| formula | system | theory | remark | result |
|---|---|---|---|---|
| an extra Li atom in amorphous Ti37Al27C36 | relaxed from the largest voids, mean over sites | RPBE on r2SCAN geometries | the same calculation in r2SCAN missed its lab check; a learned potential made the glass; an estimate, as the glass settled further at some sites; single hops understate the barrier to diffusion | solution energy at the transition state of the lowest-barrier hop (bulk Li reference) 1.16 eV |
| additional titanium atom in the amorphous Ta4N5 matrix | inserted into the largest voids, then relaxed, average over sites | RPBE on r2SCAN geometries | the same calculation in r2SCAN missed its lab check; a learned potential made the glass; some hops end in hardly any well; an estimate, as the glass settled further at some sites; single hops understate the barrier to diffusion | solution energy at the transition state of the lowest-barrier hop (bulk Ti reference) 0.35 eV |
| additional titanium atom in the amorphous W39Si23N38 matrix | inserted into the largest voids, then relaxed, average over sites | PBEsol on r2SCAN geometries | the same calculation in r2SCAN missed its lab check; a learned potential made the glass; an estimate, as the glass settled further at some sites; the glass settled further at some sites; single hops understate the barrier to diffusion | solution energy at the transition state of the lowest-barrier hop (bulk Ti reference) -0.19 eV |
| additional potassium atom in the amorphous Ta4N5 matrix | inserted into the largest voids, then relaxed, average over sites | RPBE on r2SCAN geometries | the same calculation in r2SCAN missed its lab check; a learned potential made the glass; an estimate, as the glass settled further at some sites; single hops understate the barrier to diffusion | solution energy at the transition state of the lowest-barrier hop (bulk K reference) 4.90 eV |
| an extra Bi atom in amorphous Ru80P20 | relaxed from the largest voids, mean over sites | RPBE on r2SCAN geometries | not checked against measurements; a learned potential made the glass; other atoms move most in some hops | solution energy at the transition state of the lowest-barrier hop (bulk Bi reference) 4.16 eV |
| additional tin atom in the amorphous Ni55W45 matrix | inserted into the largest voids, then relaxed, average over sites | RPBE on r2SCAN geometries | not checked against measurements; a learned potential made the glass; other atoms move most in some hops | solution energy at the transition state of the lowest-barrier hop (bulk Sn reference) 2.54 eV |
| additional tin atom in the amorphous Ni50Ta50 matrix | inserted into the largest voids, then relaxed, average over sites | r2SCAN meta-GGA | not checked against measurements; a learned potential made the glass; some hops end in hardly any well | solution energy at the transition state of the lowest-barrier hop (bulk Sn reference) 2.44 eV |
| an extra Zr atom in amorphous Ti35Al15N50 | relaxed from the largest voids, mean over sites | RPBE on r2SCAN geometries | the same calculation in r2SCAN missed its lab check; a learned potential made the glass; an estimate, as the glass settled further at some sites; the glass settled further at some sites; single hops understate the barrier to diffusion | solution energy at the transition state of the lowest-barrier hop (bulk Zr reference) 0.92 eV |
| an extra Au atom in amorphous TaN | relaxed from the largest voids, mean over sites | r2SCAN meta-GGA | this method missed its lab check; a learned potential made the glass; an estimate, as the glass settled further at some sites; a lower path may be missing; single hops understate the barrier to diffusion | solution energy at the transition state of the lowest-barrier hop (bulk Au reference) 4.05 eV |
| additional phosphorus atom in the amorphous TiB2 matrix | inserted into the largest voids, then relaxed, average over sites | RPBE on r2SCAN geometries | the same calculation in r2SCAN missed its lab check; a learned potential made the glass; the glass settled further at some sites; an estimate, as the glass settled further at some sites; single hops understate the barrier to diffusion | solution energy at the transition state of the lowest-barrier hop (bulk P reference) 1.54 eV |
| additional yttrium atom in the amorphous W36Si14N50 matrix | inserted into the largest voids, then relaxed, average over sites | r2SCAN meta-GGA | this method missed its lab check; a learned potential made the glass; some hops don't start from their lowest state; an estimate, as the glass settled further at some sites; single hops understate the barrier to diffusion | solution energy at the transition state of the lowest-barrier hop (bulk Y reference) -1.16 eV |
| additional platinum atom in the amorphous TiB2 matrix | inserted into the largest voids, then relaxed, average over sites | r2SCAN meta-GGA | this method missed its lab check; a learned potential made the glass; the glass settled further at some sites; an estimate, as the glass settled further at some sites; single hops understate the barrier to diffusion | solution energy at the transition state of the lowest-barrier hop (bulk Pt reference) 1.47 eV |
| additional zinc atom in the amorphous Ru50Ti50 matrix | inserted into the largest voids, then relaxed, average over sites | PBEsol on r2SCAN geometries | not checked against measurements; a learned potential made the glass; some hops don't start from their lowest state | solution energy at the transition state of the lowest-barrier hop (bulk Zn reference) 1.17 eV |
| additional yttrium atom in the amorphous W39Si23N38 matrix | inserted into the largest voids, then relaxed, average over sites | RPBE on r2SCAN geometries | the same calculation in r2SCAN missed its lab check; a learned potential made the glass; an estimate, as the glass settled further at some sites; a lower path may be missing; the glass settled further at some sites; single hops understate the barrier to diffusion | solution energy at the transition state of the lowest-barrier hop (bulk Y reference) 0.32 eV |
| an extra Hf atom in amorphous Ru80P20 | relaxed from the largest voids, mean over sites | RPBE on r2SCAN geometries | not checked against measurements; a learned potential made the glass; other atoms move most in some hops | solution energy at the transition state of the lowest-barrier hop (bulk Hf reference) 0.97 eV |
| additional titanium atom in the amorphous Ru50Zr50 matrix | inserted into the largest voids, then relaxed, average over sites | PBEsol on r2SCAN geometries | not checked against measurements; a learned potential made the glass; some hops end in hardly any well | solution energy at the transition state of the lowest-barrier hop (bulk Ti reference) 1.02 eV |
| additional hafnium atom in the amorphous Pd80Si20 matrix | inserted into the largest voids, then relaxed, average over sites | RPBE on r2SCAN geometries | not checked against measurements; a learned potential made the glass; other atoms move most in some hops | solution energy at the transition state of the lowest-barrier hop (bulk Hf reference) -0.63 eV |
| additional silver atom in the amorphous TaN matrix | inserted into the largest voids, then relaxed, average over sites | r2SCAN meta-GGA | this method missed its lab check; a learned potential made the glass; the glass settled further at some sites; an estimate, as the glass settled further at some sites; single hops understate the barrier to diffusion | solution energy at the transition state of the lowest-barrier hop (bulk Ag reference) 4.67 eV |